With r2SCAN+U, we obtain for MnGeTeO$_{6}$ (P$\bar{3}$1c) a rms displacement along one axis at 298 K (Mn) of 0.081 Å, a rms displacement along one axis at 298 K (Ge) of 0.062 Å, a rms displacement along one axis at 298 K (Te) of 0.057 Å and a rms displacement along one axis at 298 K (O) of 0.074 Å.
With r²SCAN, we obtain for SnBa$_{2}$S$_{3}$F$_{2}$ (Pnma) a rms displacement along one axis at 298 K (Ba) of 0.097 Å, a rms displacement along one axis at 298 K (Sn) of 0.100 Å, a rms displacement along one axis at 298 K (S) of 0.112 Å and a rms displacement along one axis at 298 K (F) of 0.114 Å.
Calculations on AlTiIr$_{2}$ (I4/mmm) with r²SCAN yield a rms displacement along one axis at 298 K (Ir) of 0.067 Å, a rms displacement along one axis at 298 K (Ti) of 0.067 Å and a rms displacement along one axis at 298 K (Al) of 0.073 Å.
Calculations on Lu5Y3O12 (I212121) with r²SCAN yield a rms displacement along one axis at 298 K (Lu) of 0.060 Å, a rms displacement along one axis at 298 K (Y) of 0.064 Å and a rms displacement along one axis at 298 K (O) of 0.073 Å.
With r2SCAN+rVV10, we obtain for Sn$_{2}$SrAs$_{2}$ (R$\bar{3}$m) a rms displacement along one axis at 298 K (Sr) of 0.101 Å, a rms displacement along one axis at 298 K (Sn) of 0.102 Å and a rms displacement along one axis at 298 K (As) of 0.094 Å.
Calculations on Sc2Se3 (R-3) with r²SCAN yield a rms displacement along one axis at 298 K (Sc) of 0.094 Å and a rms displacement along one axis at 298 K (Se) of 0.091 Å.
With r2SCAN+rVV10, we obtain for Y$_{2}$Te$_{2}$S (Ibam) a rms displacement along one axis at 298 K (Y) of 0.103 Å, a rms displacement along one axis at 298 K (Te) of 0.102 Å and a rms displacement along one axis at 298 K (S) of 0.117 Å.
Calculations on FeMg$_{14}$SrO$_{16}$ (Pmmm) with r2SCAN+U yield a rms displacement along one axis at 298 K (Sr) of 0.067 Å, a rms displacement along one axis at 298 K (Mg) of 0.071 Å, a rms displacement along one axis at 298 K (Fe) of 0.063 Å and a rms displacement along one axis at 298 K (O) of 0.076 Å.
With r2SCAN+U, we obtain for CoZnP$_{2}$O$_{7}$ (P2$_{1}$/c) a rms displacement along one axis at 298 K (Zn) of 0.084 Å, a rms displacement along one axis at 298 K (Co) of 0.077 Å, a rms displacement along one axis at 298 K (P) of 0.066 Å and a rms displacement along one axis at 298 K (O) of 0.091 Å.
Calculations on Sn$_{2}$SrBa$_{3}$ (Ibam) with r²SCAN yield a rms displacement along one axis at 298 K (Ba) of 0.160 Å, a rms displacement along one axis at 298 K (Sr) of 0.127 Å and a rms displacement along one axis at 298 K (Sn) of 0.132 Å.
Calculations on ZnNa$_{2}$S$_{2}$ (Ibam) with r²SCAN yield a rms displacement along one axis at 298 K (Na) of 0.162 Å, a rms displacement along one axis at 298 K (Zn) of 0.120 Å and a rms displacement along one axis at 298 K (S) of 0.122 Å.
With r2SCAN+U, we obtain for Ta$_{2}$MnZn$_{2}$O$_{8}$ (C2/c) a rms displacement along one axis at 298 K (Zn) of 0.088 Å, a rms displacement along one axis at 298 K (Mn) of 0.081 Å, a rms displacement along one axis at 298 K (Ta) of 0.065 Å and a rms displacement along one axis at 298 K (O) of 0.083 Å.
With r²SCAN, we obtain for Mn$_{2}$CaAs$_{2}$ (P$\bar{3}$m1) a rms displacement along one axis at 298 K (Ca) of 0.096 Å, a rms displacement along one axis at 298 K (Mn) of 0.093 Å and a rms displacement along one axis at 298 K (As) of 0.086 Å.
Calculations on Cd$_{2}$SrSb$_{2}$ (P$\bar{3}$m1) with r2SCAN+rVV10 yield a rms displacement along one axis at 298 K (Sr) of 0.118 Å, a rms displacement along one axis at 298 K (Cd) of 0.130 Å and a rms displacement along one axis at 298 K (Sb) of 0.112 Å.
With r²SCAN, we obtain for Ca2GeO4 (Pnma) a rms displacement along one axis at 298 K (Ca) of 0.083 Å, a rms displacement along one axis at 298 K (Ge) of 0.070 Å and a rms displacement along one axis at 298 K (O) of 0.087 Å.
With r²SCAN, we obtain for Co$_{2}$Y$_{3}$Ge$_{3}$ (Cmcm) a rms displacement along one axis at 298 K (Y) of 0.076 Å, a rms displacement along one axis at 298 K (Co) of 0.082 Å and a rms displacement along one axis at 298 K (Ge) of 0.076 Å.
Calculations on orthorhombic palladium disulfide (Pbca) with r2SCAN+rVV10 yield a rms displacement along one axis at 298 K (Pd) of 0.103 Å and a rms displacement along one axis at 298 K (S) of 0.102 Å.
Calculations on thulium oxysulfide (P$\bar{3}$m1) with r²SCAN yield a rms displacement along one axis at 298 K (Tm) of 0.061 Å, a rms displacement along one axis at 298 K (O) of 0.071 Å and a rms displacement along one axis at 298 K (S) of 0.071 Å.
Calculations on suolunite (Ca$_{2}$Si$_{2}$O$_{5}$(OH)$_{2}$·H$_{2}$O) (Fdd2) with r²SCAN yield a rms displacement along one axis at 298 K (Ca) of 0.086 Å, a rms displacement along one axis at 298 K (H) of 0.150 Å, a rms displacement along one axis at 298 K (Si) of 0.074 Å and a rms displacement along one axis at 298 K (O) of 0.101 Å.
Calculations on potassium heptafluoroprotactinate(V) (C2/c) with r²SCAN yield a rms displacement along one axis at 298 K (K) of 0.147 Å, a rms displacement along one axis at 298 K (Pa) of 0.100 Å and a rms displacement along one axis at 298 K (F) of 0.147 Å.
With r²SCAN, we obtain for wurtzite beryllium telluride a rms displacement along one axis at 298 K (Be) of 0.099 Å and a rms displacement along one axis at 298 K (Te) of 0.082 Å.
With r²SCAN, we obtain for Cs$_{2}$LiYB$_{6}$H$_{24}$ (Fm$\bar{3}$) a rms displacement along one axis at 298 K (Cs) of 0.195 Å, a rms displacement along one axis at 298 K (Li) of 0.317 Å, a rms displacement along one axis at 298 K (Y) of 0.119 Å, a rms displacement along one axis at 298 K (B) of 0.152 Å and a rms displacement along one axis at 298 K (H) of 0.213 Å.
With r²SCAN, we obtain for ZnS (P3m1) a rms displacement along one axis at 298 K (Zn) of 0.103 Å and a rms displacement along one axis at 298 K (S) of 0.090 Å.
With r²SCAN, we obtain for TaY$_{2}$LaO$_{7}$ (Cmcm) a rms displacement along one axis at 298 K (La) of 0.071 Å, a rms displacement along one axis at 298 K (Y) of 0.066 Å, a rms displacement along one axis at 298 K (Ta) of 0.056 Å and a rms displacement along one axis at 298 K (O) of 0.078 Å.